Computed values

Within HSE, NbO₆V₂ in P4₂/mnm is found to have a net magnetization of 0.3 μ_B/atom.